DFT results

1. MgO, H_{i}, defect charge +1, concentration 1e20 cm⁻³, carrier-phonon scattering not included: r2SCAN + T-matrix and Boltzmann transport (remark: this method missed its lab check on dopants that give free carriers; the defect's scattering is probably a little low) lattice thermal conductivity at 200 K 62.7 W/(m K), lattice thermal conductivity at 400 K 32.4 W/(m K), lattice thermal conductivity at 600 K 21.3 W/(m K)
2. alpha-Al2O3, N_{O}, uncharged, 1 unpaired spin per defect, 1×10^20 defects per cm³, mean over directions: r2SCAN + T-matrix and Boltzmann transport (remark: this method missed its lab check; leaves out scattering by the defect's spin or reorientation) lattice thermal conductivity at 200 K 73.7 W/(m K), lattice thermal conductivity at 400 K 26.4 W/(m K), lattice thermal conductivity at 600 K 16.8 W/(m K)